gaseous Mn(SiH3)(CO)4, name: tetracarbonyl(silyl)manganese
functional: ωB97X-D3(BJ)
largest C–Mn–Si bond angle: 175 deg